ZrCp(NMe2)3 adsorbed on bare hexagonal La2O3(0001), coverage 0.83 per nm², intact
functional: RPBE-D3//r²SCAN+rVV10
remark: not checked against measurements
adsorption energy (negative if bound): -1.75 eV

bare (110) facet of GaP, etch step COF2(g) → COF (on 1 P) + F (on 1 Ga) (COF2 breaking its C-F bond), in-plane supercell area: 1.25 nm2
functional: ωB97M-V//r²SCAN+rVV10
remark: not checked against measurements
reaction energy referenced to the separated reactants: -1.21 eV

B1 MgO, defect pair of Na incorporated on the Mg sublattice and a vacant Mg site (Na_Mg–Va_Mg), charge +1, spin 2, about C2v symmetry, nucleus: O with 6 Mg at 2.06 to 2.14 Å, 5.83 Å from the atom with the most spin, mean of 2 alike
functional: r²SCAN on HSE06 geometries
¹⁷O NQCC: -0.76 MHz
local spin population from Voronoi analysis: 0.042 electrons

amorphous In-Ga-Zn oxide (In:Ga:Zn = 5:1:6), In atom (bonded to 6 O; 3.46 Å from the defect) at interstitial H (charge -1; as H on metal; nearest metals Zn at 1.6 Å, In at 2.6 Å, Zn at 2.7 Å, Ga at 3.1 Å and Zn at 3.1 Å)
functional: DFT (r2SCAN)
remark: such values missed their lab check, which had only other elements; a learned potential made the glass; usually not the lowest form at this charge; includes a lasting rearrangement of the glass
C_Q (e²qQ/h) of ¹¹⁵In: -314 MHz
asymmetry ηQ of the quadrupole coupling tensor: 0.41

the aqueous equilibrium [Sb(H3SiO4)(OH)2] + H2O ⇌ [Sb(H2SiO4)(OH)2(H2O)]⁻ + H⁺, ligand, in any protonation state: silicate
functional: r²SCAN-D4/SMD//B3LYP-D4 with 12 explicit outer waters
remark: the same calculation in ωB97M-V/SMD missed its lab check; the method's mean absolute error on like measurements is 2.6 log units
pKa value at 25 °C: 7.9

Fe_3 on F-terminated TiN(111), F filling every site of the next N layer, most favorable lying-down configuration
functional: r²SCAN+rVV10
remark: an idealized termination
closest Fe···Fe contact within the cluster: 2.22 Å
d_min to surface F: 2.05 Å
sum of the Bader charges of the cluster atoms: 0.92 e
net Hirshfeld spin moment of the cluster: 9.0 μB
E_adh (vs. isolated cluster at its as-adsorbed geometry, positive if bound): 0.81 eV

hexagonal SiC (space group P6_3mc), copper on the silicon sublattice at a threading edge dislocation with b = 1/3⟨11-20⟩, 4H polytype, b = 1/3⟨11-20⟩, line direction [0001], slip plane (1-100), lowest-energy core found, defect spacing 10.1 Å along the line
functional: DFT (r2SCAN)
remark: this method missed its lab check in Si; may not be converged with the cell's size; a better reconstructed core would probably bind less
Eb to the dislocation (q = -1, Eb > 0 attractive): 2.93 eV
Eb to the dislocation (q = 0, Eb > 0 attractive): 2.82 eV

sinoite (Si2N2O), Co incorporated on the Si sublattice (Co_Si), charge +1, spin 3, about C1 symmetry, nucleus: N with 2 Si at 1.75 to 1.76 Å and 1 Co at 1.91 Å, 1.91 Å from the atom with the most spin
functional: PBEsol on HSE06 geometries
remark: not a gapped ground state in this method
isotropic ¹⁴N hfcc: 8.63 MHz
¹⁴N anisotropic hyperfine constant b (A∥ = a + 2b): 2.44 MHz
CQ(¹⁴N): 0.84 MHz
local spin population from Voronoi analysis: 0.603 electrons

splitting of surface-bound SiH4 into adsorbed SiH3 and one hydrogen adatom on the silicon-terminated (10-12) face of TaSi2 precovered with 9.2 chlorine atoms per square nanometer, periodic surface cell of 1.53 square nanometres
functional: RPBE//rev-vdW-DF2
remark: the surface itself rearranges; an adsorbed state may be short-lived; the layer has a lower arrangement that the search missed; the layer rearranges into a higher form than its reference, and a lower one may exist; may include a further rebuilding of the surface; the layer is metastable; the reactant is unbound in this method, so this means little; the top lies below the separated reactants or products
forward barrier Ea,fwd, referenced to the adsorbed reactant: 1.64 eV

cyclo[CH2CH2CH2CHCH2CH2CHCH] adsorbed on Al/Cu-terminated η2-CuAl(001) (axes b < c < a)
functional: RPBE//rev-vdW-DF2
remark: the same calculation in rev-vdW-DF2 missed its lab check
ΔE_form (ref. CH4(g) and H2(g)): 8.75 eV

bare W(110) surface, band of the Mo-F stretch of F bonded to Mo (one mode per cell) at the reacting site after the step MoF6 → MoF5* + F*, slab model with a cell area of 1.1 nm²
functional: DFT (PBEsol)
remark: not checked against measurements; the product may have lower forms
IR intensity per cell with the field normal to the surface: 110 km/mol

a shorted capacitor of polar (Pca21) Hf0.5Zr0.5O2 (001) between Mo(110) electrodes, 8 cation planes thick, ordered alloy, bcc Mo strained to fit the film, abrupt single-domain model, polarization counted from cubic fluorite, with Ru in place of the metal of the electrode's first plane at its top interface, polarized away from the top interface
functional: LDA on r²SCAN+rVV10 geometries
remark: not checked against measurements
out-of-plane internal field E_int in the film (positive if parallel to the polarization): -2.1 MV/cm